Simulation summary

We ran r2SCAN meta-GGA on Sc2Zr3Fe2 (C2/m) and found that its ⟨q_Bader⟩(Sc) is 1.28 e, its ⟨q_Bader⟩(Zr) is 0.56 e and its ⟨q_Bader⟩(Fe) is -2.12 e.

When RbBaPS4 (Pnma) is calculated with r²SCAN+rVV10, the ⟨q_Bader⟩(Rb) is 0.85 e, the ⟨q_Bader⟩(Ba) is 1.52 e, the ⟨q_Bader⟩(P) is 1.61 e and the ⟨q_Bader⟩(S) is -0.99 e.

We ran r2SCAN meta-GGA on Ca2Ni5Ga4 (Fmmm) and found that its ⟨q_Bader⟩(Ca) is 1.40 e, its ⟨q_Bader⟩(Ni) is -0.52 e and its ⟨q_Bader⟩(Ga) is -0.05 e.

When Y2Ga5Al (I4/mmm) is calculated with r2SCAN meta-GGA, the ⟨q_Bader⟩(Y) is 1.44 e, the ⟨q_Bader⟩(Ga) is -0.58 e and the ⟨q_Bader⟩(Al) is 0.00 e.

When Mg8RhAu2 (C2/m) is calculated with r2SCAN meta-GGA, the ⟨q_Bader⟩(Mg) is 1.46 e, the ⟨q_Bader⟩(Rh) is -4.78 e and the ⟨q_Bader⟩(Au) is -3.47 e.

When Ti8CrGa2 (Immm) is calculated with r2SCAN meta-GGA, the ⟨q_Bader⟩(Ti) is 0.69 e, the ⟨q_Bader⟩(Cr) is -1.87 e and the ⟨q_Bader⟩(Ga) is -1.84 e.

When FrPdPo (C2/m) is calculated with r²SCAN+rVV10, the ⟨q_Bader⟩(Fr) is 0.73 e, the ⟨q_Bader⟩(Pd) is -0.34 e and the ⟨q_Bader⟩(Po) is -0.40 e.

When Mg6PtAu2 (P-62m) is calculated with r2SCAN meta-GGA, the ⟨q_Bader⟩(Mg) is 1.53 e, the ⟨q_Bader⟩(Pt) is -3.73 e and the ⟨q_Bader⟩(Au) is -2.73 e.

When cubic double perovskite barium magnesium rhenium oxide is calculated with r2SCAN meta-GGA, the ⟨q_Bader⟩(Ba) is 1.59 e, the ⟨q_Bader⟩(Mg) is 1.77 e, the ⟨q_Bader⟩(Re) is 2.79 e and the ⟨q_Bader⟩(O) is -1.29 e.

When Ta4Pt2C (Fd-3m) is calculated with r2SCAN meta-GGA, the ⟨q_Bader⟩(Ta) is 1.34 e, the ⟨q_Bader⟩(Pt) is -1.65 e and the ⟨q_Bader⟩(C) is -2.08 e.

We ran r²SCAN+rVV10 on C12H16Br2CuN4O2 (P-1) and found that its ⟨q_Bader⟩(N) is -1.30 e, its ⟨q_Bader⟩(H) is 0.07 e, its ⟨q_Bader⟩(Cu) is 0.96 e, its ⟨q_Bader⟩(C) is 0.55 e, its ⟨q_Bader⟩(O) is -1.15 e and its ⟨q_Bader⟩(Br) is -0.58 e.

We ran r²SCAN+U+rVV10 on KCuMn2Br8 (P-3) and found that its ⟨q_Bader⟩(K) is 0.89 e, its ⟨q_Bader⟩(Cu) is 0.89 e, its ⟨q_Bader⟩(Mn) is 1.32 e and its ⟨q_Bader⟩(Br) is -0.55 e.